compound & space group & system & method & cubic force at classical thermal amplitudes (% of harmonic) & percentage contribution of four-phonon processes to the scattering of heat-carrying phonons & tunnelling contribution as a percentage of thermal conductivity \\
\hline
Cu$_2$MgSiS$_4$ & I-42m & 300 K & r2SCAN meta-GGA & 20 & 14 & 3 \\